First-principles data

crystal, case, functional, remark, result
hydrogen at the coincidence-lattice interface of molybdenum (110) with the titanium-terminated (111) face of TiN, "1 solute per 0.98 nm², 14:13 surface unit cell match, twist angle 0.8°, TiN strain 0.2% and -2.7%", r2SCAN, "not checked against measurements; an idealized interface, with no sites tried inside the TiN", "free-surface segregation energy from an interstitial site in bulk Mo (negative if bound), solute on the TiN fracture surface -1.93 eV"
O at the Σ11 (332)[1-10] symmetric tilt grain boundary in bcc Mo, one solute atom per 0.93 nm², r2SCAN, not checked against measurements, "free-surface segregation energy of an interstitial solute in bulk molybdenum (Mo), solute at its post-cleavage position without relocation (negative if favourable) -3.66 eV"